Computed values

## MgRh, (110)-oriented slab, with a thickness of about 11 Å
DFT-PBEsol results
E_vac − EF: 4.37 eV

## rock-salt LaSb, neutral Sb self-interstitial (Sb_i), 32-site supercell, μ_La at the La-rich limit
DFT (r2SCAN) results
defect formation energy: 6.17 eV

## LuScO2Br2 in P4mm
PBE+D3(BJ) results
a-axis length: 3.669 Å
c-axis length: 8.274 Å

## HfTi2VO8 in Pm, neutral vacancy on the O sublattice (v_O) (site 8 of 8), 24 atoms per supercell
DFT (r2SCAN) results
average nearest-neighbor outward relaxation at the defect site: -0.039 Å
largest displacement magnitude among host-lattice atoms: 0.249 Å

## Li2HCl in R-3m, (11-20) surface, 15.0 Å film
DFT (r2SCAN) results
VBM depth below vacuum: 5.76 eV

## IrPd2NiGe2 in P-4m2
PET-OMat-S (machine-learned potential) results
lowest zone-center optical phonon frequency (negative if imaginary): 63.01 cm-1

## BaCaH4Ge2O8 in I-4
PBEsol+D3(BJ) results
remark: doubtful: it includes the strain energy of another functional's geometry
formation energy referenced to the I-42d phases of BaH2GeO4 and CaH2GeO4: 26.00 meV/atom

## WMoSeTe3 in P3m1, neutral vacancy on the Mo sublattice (V_Mo), 24 atoms per supercell
rev-vdW-DF2 results
remark: doubtful: the moment doesn't fit the electron count, so bands are partly filled on this k-mesh
cell spin magnetic moment: 1.12 Bohr magnetons
maximum local spin moment: 0.182 Bohr magnetons

## HfZrN2 in P4/mmm, (110) surface, 9.0 Å film
DFT (LDA) results
E_vac − EF: 2.29 eV

## CsRbZn2Br6 in P-6m2
DFT-PBEsol results
electron band mass: 0.72 m_0

## LaScSb in I4/mmm
MACE-MPA-0 (machine-learned potential) results
cell volume per atom: 28.8 Å^3/atom

## BeFeCo2 in Fm-3m
DFT (r2SCAN) results
maximum local spin moment: 2.671 Bohr magnetons